Relaxed structures from a DFT study of interstitial Na at the perfect screw dislocation in Si (Fd-3m)

They can include metastable forms and reference structures, such as a clean host or a free molecule. Learned potentials proposed many of the starting structures, and made any amorphous part.

The defect in the dipole's cell (NaSi576, charge +1), relaxed in r2SCAN:
577
Lattice="20.3435 -18.8596 1.9249 19.8426 18.8596 -1.9245 0 0 15.3992" pbc="T T T"
Si 28.89 9.817 -0.956
Si 13.287 8.958 -0.683
Si 26.655 9.08 -0.732
Si 13.28 6.604 -0.622
Si 15.506 9.768 -0.55
Si 24.412 13.011 -0.573
Si 17.762 5.877 -0.46
Si 24.436 5.931 -0.529
Si 19.973 9.041 -0.491
Si 22.194 9.846 -0.533
Si 15.509 12.124 -0.518
Si 22.189 12.204 -0.482
Si 19.98 6.685 -0.448
Si 17.725 12.931 -0.442
Si 17.79 3.523 -0.32
Si 17.708 15.285 -0.312
Si 19.917 16.104 -0.291
Si 13.569 -0.452 0.048
Si 15.733 0.364 -0.029
Si 39.067 0.387 0.005
Si 19.858 18.456 -0.05
Si 5.6 0.442 0.079
Si 28.767 0.543 0.293
Si 24.637 -3.506 0.398
Si 13.503 -2.811 0.359
Si 5.488 2.786 0.357
Si 34.529 3.474 0.387
Si 26.857 -2.697 0.544
Si 32.31 2.654 0.508
Si 11.319 -3.701 0.643
Si 7.719 3.508 0.607
Si 11.307 -6.02 0.718
Si 7.71 5.883 0.703
Si 29.144 -6.676 0.842
Si 30.014 6.674 0.844
Si 30.022 9.033 0.92
Si 9.055 -6.684 1.043
Si 9.926 9.014 0.972
Si 9.925 6.65 1.051
Si 31.362 -5.919 1.192
Si 27.747 3.691 1.245
Si 27.762 6.01 1.171
Si 12.162 9.754 1.197
Si 25.544 9.854 1.24
Si 31.362 -3.548 1.297
Si 14.41 5.842 1.348
Si 25.545 12.218 1.302
Si 6.763 -2.664 1.378
Si 12.204 2.677 1.35
Si 16.632 6.644 1.441
Si 23.321 6.711 1.406
Si 16.627 9 1.392
Si 23.317 9.068 1.374
Si 18.847 9.806 1.434
Si 14.384 12.906 1.393
Si 4.545 -3.486 1.501
Si 33.589 -2.807 1.531
Si 25.564 2.797 1.53
Si 14.425 3.484 1.494
Si 21.102 5.906 1.484
Si 18.84 12.161 1.477
Si 21.057 12.968 1.467
Si 10.285 -0.549 1.602
Si 18.913 2.737 1.639
Si 21.123 3.55 1.617
Si 21.03 15.321 1.607
Si 33.497 -0.461 1.793
Si 25.493 0.438 1.842
Si 23.329 -0.381 1.919
Si 2.203 0.417 1.903
Si 12.404 0.354 1.883
Si 18.983 0.387 1.905
Si 35.715 0.362 1.905
Si 16.778 -0.431 1.955
Si 6.677 -0.339 2.027
Si 19.161 -16.121 2.178
Si 21.372 -15.305 2.2
Si 21.274 -3.54 2.21
Si 16.83 -2.783 2.187
Si 21.348 -12.95 2.332
Si 19.086 -6.7 2.338
Si 21.304 -5.894 2.349
Si 14.618 -3.588 2.29
Si 23.484 -2.722 2.257
Si 35.662 2.705 2.26
Si 4.363 3.576 2.283
Si 16.883 -12.218 2.372
Si 23.567 -12.148 2.407
Si 16.875 -9.86 2.423
Si 23.564 -9.79 2.44
Si 19.097 -9.056 2.381
Si 14.631 -5.943 2.42
Si 14.66 -13.022 2.462
Si 25.787 -6.629 2.514
Si 10.154 -2.773 2.511
Si 12.414 -9.088 2.621
Si 25.784 -8.985 2.578
Si 12.416 -6.74 2.63
Si 28.034 -3.5 2.586
Si 31.153 3.489 2.55
Si 28.025 -5.867 2.704
Si 8.813 2.867 2.654
Si 31.153 5.854 2.692
Si 28.788 0.573 2.801
Si 8.711 0.562 2.931
Si 28.892 9.832 2.899
Si 7.934 -5.865 3.035
Si 11.059 5.848 3.044
Si 32.512 -6.755 3.116
Si 28.907 2.876 3.083
Si 26.661 9.081 3.144
Si 7.947 -3.497 3.154
Si 30.247 -2.792 3.229
Si 11.061 3.482 3.183
Si 13.284 6.63 3.232
Si 26.657 6.725 3.154
Si 13.28 8.991 3.169
Si 24.437 5.936 3.328
Si 15.505 9.778 3.301
Si 22.192 9.839 3.314
Si 15.5 12.135 3.332
Si 24.409 13 3.266
Si 34.722 -3.599 3.443
Si 17.756 5.869 3.389
Si 19.975 6.678 3.398
Si 19.971 9.034 3.357
Si 22.188 12.196 3.365
Si 17.718 12.939 3.41
Si 3.396 -2.718 3.483
Si 15.563 2.697 3.475
Si 17.779 3.513 3.526
Si 24.451 3.581 3.453
Si 17.694 15.295 3.543
Si 36.932 -2.787 3.552
Si 22.241 2.77 3.563
Si 19.906 16.107 3.566
Si 26.763 -0.341 3.713
Si 3.244 -0.378 3.819
Si 36.894 -0.433 3.774
Si 15.604 0.356 3.83
Si 22.283 0.42 3.83
Si 32.513 0.369 3.822
Si 39.096 0.386 3.829
Si 19.839 18.457 3.827
Si 13.379 -0.459 3.931
Si 20.096 -0.401 3.858
Si 5.408 0.437 3.898
Si 22.498 -16.093 4.098
Si 18.036 -15.343 4.136
Si 17.95 -3.569 4.126
Si 20.16 -2.753 4.105
Si 30.398 -0.553 4.063
Si 24.632 -3.487 4.243
Si 13.489 -2.803 4.208
Si 5.473 2.795 4.209
Si 34.526 3.493 4.245
Si 18.009 -12.986 4.275
Si 24.688 -12.931 4.334
Si 20.229 -12.179 4.266
Si 20.221 -9.822 4.308
Si 22.443 -9.017 4.35
Si 15.754 -6.725 4.332
Si 22.436 -6.658 4.299
Si 17.972 -5.923 4.257
Si 13.541 -12.238 4.432
Si 15.758 -9.082 4.364
Si 24.659 -5.85 4.394
Si 26.851 -2.664 4.361
Si 32.304 2.688 4.379
Si 26.911 -12.15 4.506
Si 13.539 -9.885 4.5
Si 26.91 -9.795 4.519
Si 11.258 -3.525 4.458
Si 7.658 3.684 4.494
Si 11.266 -5.899 4.554
Si 7.669 6.003 4.569
Si 29.146 -6.688 4.694
Si 30.018 6.66 4.682
Si 29.139 -9.046 4.767
Si 9.928 9.022 4.823
Si 30.02 9.022 4.763
Si 9.05 -6.665 4.902
Si 9.922 6.664 4.896
Si 31.398 -6.024 5.023
Si 27.8 5.901 5.03
Si 31.418 -3.703 5.102
Si 27.8 3.531 5.117
Si 12.16 9.766 5.07
Si 25.53 9.875 5.089
Si 6.773 -2.696 5.199
Si 12.213 2.648 5.228
Si 14.409 5.83 5.195
Si 16.627 8.999 5.239
Si 23.312 9.069 5.225
Si 25.531 12.228 5.155
Si 4.552 -3.502 5.339
Si 14.433 3.468 5.347
Si 21.095 5.909 5.333
Si 16.631 6.64 5.291
Si 23.313 6.712 5.257
Si 18.849 9.805 5.282
Si 18.844 12.162 5.323
Si 14.383 12.911 5.254
Si 21.064 12.971 5.314
Si 33.606 -2.822 5.371
Si 25.575 2.792 5.38
Si 8.691 0.532 5.451
Si 18.905 2.738 5.484
Si 21.115 3.554 5.463
Si 21.041 15.328 5.451
Si 33.701 -0.463 5.627
Si 6.573 -0.372 5.731
Si 18.965 0.386 5.73
Si 25.674 0.446 5.651
Si 16.776 -0.434 5.758
Si 23.452 -0.372 5.757
Si 2.201 0.415 5.804
Si 35.854 0.369 5.753
Si 12.3 0.323 5.877
Si 19.172 -16.124 6.021
Si 21.382 -15.313 6.045
Si 16.823 -2.784 6.026
Si 14.613 -3.593 6.134
Si 21.286 -3.53 6.064
Si 23.502 -2.714 6.114
Si 35.685 2.708 6.098
Si 4.359 3.573 6.139
Si 21.356 -12.957 6.179
Si 16.886 -12.209 6.224
Si 19.1 -9.049 6.233
Si 19.092 -6.693 6.191
Si 21.311 -5.886 6.201
Si 14.664 -13.01 6.321
Si 23.574 -12.153 6.257
Si 16.878 -9.852 6.275
Si 23.566 -9.797 6.289
Si 14.631 -5.947 6.26
Si 12.408 -9.086 6.443
Si 25.793 -9.015 6.421
Si 12.408 -6.729 6.431
Si 25.785 -6.651 6.357
Si 28.01 -3.495 6.405
Si 8.822 2.754 6.361
Si 31.128 3.499 6.421
Si 28.011 -5.865 6.544
Si 10.164 -2.882 6.504
Si 31.136 5.866 6.549
Si 30.36 -0.531 6.55
Si 28.89 9.817 6.744
Si 10.267 -0.577 6.781
Si 7.918 -5.861 6.894
Si 30.258 -2.864 6.932
Si 11.042 5.844 6.886
Si 32.509 -6.739 7.001
Si 7.916 -3.496 7.033
Si 11.029 3.477 7.005
Si 26.65 6.731 6.959
Si 13.286 8.961 7.013
Si 26.655 9.079 6.968
Si 28.912 2.805 7.062
Si 13.279 6.606 7.075
Si 15.504 9.77 7.149
Si 24.412 13.01 7.127
Si 17.763 5.877 7.24
Si 24.436 5.931 7.17
Si 19.973 9.04 7.209
Si 22.195 9.846 7.166
Si 15.505 12.128 7.181
Si 22.189 12.204 7.217
Si 34.706 -3.594 7.305
Si 3.416 -2.72 7.325
Si 15.58 2.705 7.333
Si 24.446 3.576 7.298
Si 19.98 6.684 7.251
Si 17.723 12.932 7.257
Si 36.919 -2.786 7.416
Si 22.234 2.769 7.403
Si 17.79 3.523 7.38
Si 17.703 15.287 7.388
Si 19.914 16.104 7.409
Si 32.471 0.386 7.467
Si 22.281 0.417 7.633
Si 13.569 -0.452 7.748
Si 3.374 -0.376 7.679
Si 20.076 -0.402 7.684
Si 26.642 -0.376 7.7
Si 36.884 -0.435 7.671
Si 15.733 0.364 7.671
Si 39.071 0.388 7.705
Si 19.855 18.456 7.653
Si 5.599 0.441 7.78
Si 20.152 -2.752 7.95
Si 28.737 0.584 7.903
Si 22.491 -16.092 7.96
Si 18.051 -15.335 7.979
Si 17.941 -3.564 7.972
Si 18.017 -12.981 8.121
Si 20.235 -12.177 8.111
Si 22.435 -6.662 8.148
Si 17.965 -5.919 8.106
Si 24.64 -3.505 8.098
Si 13.503 -2.811 8.059
Si 5.487 2.786 8.057
Si 34.543 3.487 8.082
Si 24.689 -12.931 8.194
Si 20.224 -9.822 8.155
Si 15.753 -9.079 8.214
Si 22.444 -9.019 8.198
Si 15.746 -6.722 8.183
Si 24.659 -5.864 8.242
Si 26.864 -2.698 8.238
Si 32.322 2.681 8.196
Si 13.528 -12.223 8.285
Si 13.525 -9.86 8.347
Si 11.319 -3.701 8.343
Si 7.718 3.508 8.307
Si 26.904 -12.132 8.404
Si 26.904 -9.782 8.396
Si 11.307 -6.02 8.418
Si 7.71 5.882 8.403
Si 29.131 -6.681 8.539
Si 30.014 6.674 8.544
Si 29.14 -9.044 8.618
Si 30.022 9.033 8.62
Si 9.055 -6.684 8.744
Si 9.924 9.013 8.673
Si 9.925 6.649 8.75
Si 31.356 -5.954 8.888
Si 27.743 3.696 8.948
Si 27.761 6.015 8.873
Si 12.162 9.749 8.896
Si 25.545 9.853 8.941
Si 31.349 -3.594 9.013
Si 12.204 2.678 9.049
Si 14.41 5.843 9.047
Si 25.545 12.216 9.002
Si 6.764 -2.664 9.078
Si 16.631 6.645 9.14
Si 23.322 6.71 9.106
Si 16.627 9.001 9.09
Si 23.318 9.067 9.074
Si 18.847 9.806 9.133
Si 14.382 12.913 9.093
Si 4.545 -3.486 9.2
Si 33.579 -2.8 9.231
Na 30.777 -0.857 9.244
Si 25.56 2.799 9.23
Si 14.424 3.485 9.192
Si 21.103 5.906 9.183
Si 18.84 12.161 9.176
Si 21.057 12.968 9.166
Si 10.286 -0.549 9.302
Si 18.913 2.737 9.338
Si 21.124 3.55 9.316
Si 21.03 15.322 9.306
Si 33.536 -0.431 9.477
Si 25.487 0.44 9.538
Si 23.325 -0.381 9.616
Si 2.201 0.417 9.605
Si 12.404 0.354 9.582
Si 18.985 0.387 9.604
Si 35.747 0.381 9.608
Si 16.779 -0.431 9.654
Si 6.677 -0.339 9.727
Si 19.162 -16.12 9.877
Si 21.372 -15.305 9.9
Si 21.274 -3.539 9.908
Si 16.83 -2.783 9.886
Si 21.348 -12.951 10.031
Si 19.087 -6.699 10.037
Si 21.305 -5.893 10.048
Si 14.618 -3.588 9.989
Si 23.484 -2.722 9.956
Si 35.663 2.719 9.963
Si 4.363 3.575 9.983
Si 16.888 -12.214 10.07
Si 23.566 -12.149 10.107
Si 16.877 -9.857 10.122
Si 23.562 -9.792 10.14
Si 19.099 -9.055 10.08
Si 14.632 -5.943 10.119
Si 14.664 -13.013 10.161
Si 25.78 -6.636 10.215
Si 10.154 -2.773 10.211
Si 12.414 -9.088 10.321
Si 25.782 -8.99 10.278
Si 12.417 -6.74 10.33
Si 28.013 -3.519 10.297
Si 31.158 3.484 10.255
Si 28.018 -5.883 10.408
Si 8.814 2.868 10.354
Si 31.153 5.851 10.392
Si 8.711 0.562 10.63
Si 28.741 0.588 10.59
Si 28.892 9.831 10.6
Si 7.935 -5.866 10.735
Si 11.059 5.848 10.744
Si 32.514 -6.76 10.821
Si 28.904 2.891 10.791
Si 26.662 9.079 10.846
Si 7.947 -3.497 10.854
Si 11.061 3.482 10.883
Si 13.284 6.629 10.932
Si 26.658 6.723 10.859
Si 13.28 8.99 10.87
Si 30.214 -2.869 11.024
Si 24.437 5.936 11.029
Si 15.505 9.779 10.999
Si 22.192 9.839 11.014
Si 15.5 12.136 11.03
Si 24.409 13 10.965
Si 34.713 -3.589 11.149
Si 17.756 5.869 11.088
Si 19.975 6.678 11.097
Si 19.971 9.034 11.056
Si 22.188 12.196 11.064
Si 17.718 12.94 11.108
Si 3.396 -2.718 11.182
Si 15.563 2.698 11.174
Si 17.779 3.513 11.225
Si 24.45 3.581 11.156
Si 17.696 15.295 11.242
Si 36.927 -2.786 11.252
Si 22.241 2.77 11.263
Si 19.907 16.108 11.264
Si 26.724 -0.353 11.427
Si 3.244 -0.378 11.52
Si 36.887 -0.434 11.49
Si 15.604 0.356 11.529
Si 22.284 0.42 11.531
Si 39.091 0.387 11.534
Si 19.838 18.457 11.529
Si 13.379 -0.459 11.63
Si 20.096 -0.401 11.558
Si 32.479 0.346 11.558
Si 5.409 0.437 11.598
Si 22.496 -16.093 11.799
Si 18.04 -15.338 11.837
Si 17.949 -3.569 11.826
Si 20.16 -2.753 11.804
Si 24.621 -3.491 11.947
Si 13.49 -2.803 11.908
Si 30.336 -0.567 11.943
Si 5.474 2.795 11.909
Si 18.01 -12.983 11.976
Si 24.687 -12.932 12.034
Si 20.23 -12.178 11.966
Si 20.22 -9.821 12.008
Si 15.754 -6.726 12.032
Si 22.433 -6.659 11.999
Si 17.972 -5.924 11.956
Si 34.518 3.486 11.951
Si 13.541 -12.24 12.133
Si 15.758 -9.082 12.064
Si 22.442 -9.018 12.05
Si 24.655 -5.853 12.096
Si 26.84 -2.675 12.074
Si 32.294 2.676 12.09
Si 26.91 -12.152 12.206
Si 13.539 -9.886 12.2
Si 26.908 -9.798 12.22
Si 11.258 -3.525 12.157
Si 7.658 3.684 12.194
Si 11.266 -5.9 12.254
Si 7.669 6.003 12.269
Si 29.144 -6.695 12.4
Si 30.018 6.654 12.386
Si 29.139 -9.052 12.469
Si 9.93 9.02 12.525
Si 30.02 9.018 12.463
Si 9.051 -6.665 12.602
Si 9.922 6.663 12.596
Si 31.401 -6.049 12.735
Si 27.8 5.896 12.737
Si 27.803 3.523 12.838
Si 12.162 9.761 12.775
Si 25.53 9.876 12.789
Si 31.434 -3.736 12.859
Si 6.773 -2.696 12.898
Si 12.214 2.648 12.927
Si 14.41 5.83 12.895
Si 16.628 8.999 12.938
Si 23.312 9.069 12.925
Si 25.531 12.229 12.855
Si 4.552 -3.503 13.038
Si 14.433 3.468 13.046
Si 21.095 5.909 13.032
Si 16.631 6.64 12.989
Si 23.312 6.712 12.958
Si 18.849 9.805 12.981
Si 18.845 12.162 13.022
Si 14.386 12.906 12.955
Si 21.064 12.971 13.012
Si 33.609 -2.817 13.088
Si 25.574 2.79 13.082
Si 21.042 15.328 13.15
Si 8.692 0.532 13.151
Si 18.905 2.738 13.184
Si 21.115 3.555 13.163
Si 33.665 -0.459 13.382
Si 6.573 -0.372 13.431
Si 18.965 0.386 13.43
Si 25.665 0.447 13.372
Si 16.776 -0.434 13.457
Si 23.446 -0.373 13.464
Si 2.201 0.416 13.504
Si 35.83 0.363 13.465
Si 12.301 0.323 13.576
Si 19.169 -16.123 13.724
Si 21.381 -15.313 13.746
Si 16.823 -2.784 13.726
Si 14.613 -3.593 13.834
Si 21.282 -3.531 13.764
Si 23.496 -2.715 13.818
Si 35.678 2.703 13.805
Si 4.36 3.574 13.839
Si 21.354 -12.957 13.88
Si 16.883 -12.212 13.925
Si 19.098 -9.051 13.933
Si 19.09 -6.695 13.892
Si 21.309 -5.887 13.902
Si 14.66 -13.015 14.023
Si 23.573 -12.155 13.957
Si 16.876 -9.855 13.975
Si 23.564 -9.799 13.989
Si 14.631 -5.948 13.96
Si 12.408 -9.088 14.143
Si 25.791 -9.018 14.122
Si 12.408 -6.731 14.131
Si 25.781 -6.656 14.059
Si 28.002 -3.508 14.116
Si 8.822 2.754 14.06
Si 31.121 3.484 14.134
Si 28.006 -5.874 14.25
Si 10.164 -2.882 14.204
Si 31.135 5.854 14.252
Si 30.37 -0.595 14.43
Si 10.267 -0.577 14.48
Si 7.918 -5.861 14.594
Si 11.042 5.843 14.587
Si 32.511 -6.747 14.718
Si 7.916 -3.496 14.733
Si 30.248 -2.904 14.669
Si 11.03 3.476 14.705
Si 26.649 6.733 14.661
Si 28.914 2.762 14.777
Si 34.719 -3.6 15.01
Si 3.416 -2.719 15.024
Si 15.58 2.705 15.033
Si 24.446 3.576 15.001
Si 36.926 -2.785 15.115
Si 22.234 2.769 15.104
Si 32.412 0.33 15.26
Si 22.278 0.417 15.339
Si 3.376 -0.376 15.377
Si 20.074 -0.402 15.386
Si 26.655 -0.375 15.407
Si 36.879 -0.436 15.376
Si 22.491 -16.091 15.66
Si 18.045 -15.337 15.682
Si 17.939 -3.564 15.673
Si 20.149 -2.752 15.651
Si 18.014 -12.984 15.822
Si 20.232 -12.179 15.812
Si 22.434 -6.664 15.849
Si 17.964 -5.92 15.806
Si 24.69 -12.93 15.894
Si 20.222 -9.823 15.855
Si 15.752 -9.081 15.915
Si 22.443 -9.02 15.898
Si 15.745 -6.724 15.883
Si 24.656 -5.864 15.943
Si 13.525 -12.228 15.987
Si 13.524 -9.864 16.048
Si 26.905 -12.131 16.104
Si 26.907 -9.78 16.097
Si 29.143 -9.039 16.319
